Computed values

| Compound | Symmetry | Case | Method | Longest Ag–neighbour distance in the first coordination sphere [angstrom] | Volume change [%] |
|---|---|---|---|---|---|
| La2Ag2O5 | C2/m | at a pressure of 4 GPa | r2SCAN | 2.114 | -3.791 |